DFT results

Within PBEsol, TiIrCoAl (F-43m) is found to have a largest atomic spin magnetic moment of 0.933 μB, a Voigt-Reuss-Hill Poisson ratio ν<sub>VRH</sub> of 0.309, a speed of sound (longitudinal, polycrystalline) of 5.812 km s⁻¹, a shear sound speed (polycrystalline) of 3.056 km s⁻¹ and a Debye temperature from elastic wave velocities of 430.8 K.

Within PET-MAD-S 1.6 (machine-learned potential), La4Y2SnSiC2 (I4/mmm) is found to have a Debye temperature from elastic wave velocities of 313.8 K.